Simulation summary

r2SCAN gives tetragonal Lu-Sc-Mg-Ir compound Lu$_3$Sc$_4$MgIr$_8$ (#123) a resistivity at 300 K of 2.6 μΩ cm.
HSE06 predicts that orthorhombic AgAlAs₂K₂ (Ibam) has an energy of formation of -0.51 eV per atom.
r2SCAN predicts that trigonal GaGeP (#156) has a calculated band gap of 0.66 eV.
r²SCAN+rVV10 predicts that triclinic lithium bismuth sulfide (LiBi$_3$S$_5$) (#2) has a net moment of 0.00 μB per atom.
r2SCAN predicts that orthorhombic Ag-Au-In compound Ag$_3$Au$_3$In(112) surface (#44) has a surface energy of 0.79 J/m².
r2SCAN gives trigonal strontium calcium scandium nitride (SrCaScN$_2$) (#156) a density of 3.50 g/cm³, an energy above competing phases of 147 meV/atom, a cohesive energy of 4.70 eV/atom and a states at Fermi level of 0.14 per eV per atom.
r2SCAN predicts that orthorhombic Ag$_3$SF$_2$ (#71) has a plasma energy in r2SCAN of 2.96 eV, a resistivity at 300 K of a square wire 8 nm wide in r2SCAN of 31.6 μΩ cm, a phonon-limited resistivity at 77 K by Ziman's formula in r2SCAN of 14.83 μΩ cm, a Drude lifetime of the electrons at 300 K in r2SCAN of 7.3 fs, a rise of the phonon-limited resistivity with temperature at 300 K in r2SCAN of 0.351 % per K and a ratio of the highest to the lowest resistivity by direction of 26.51.
r²SCAN+U predicts that monoclinic cesium manganese oxide (Cs$_3$MnO$_3$) (#14) has an energy of formation of -1.64 eV per atom.
r²SCAN+U gives NbMoO4 (P212121) an energy of formation of -2.52 eV per atom.
strained cells' stresses (r²SCAN) gives cubic potassium barium antimonide (KBaSb) (#216) (temperature: 900, bands: hse06, carriers: holes, doping: 19) a longitudinal modulus, as AMSET was given it of 34 GPa.
r²SCAN+rVV10 gives a (110)-oriented surface of orthorhombic cesium potassium palladium phosphide (CsKPdP$_2$) (#63) a surface energy of 0.37 J/m².
a fit to the RPA's screening (on r²SCAN's bands) predicts that tetragonal KNaCuAsSe$_4$ (#82) has an inverse range of the screening of 1.14 Å⁻¹.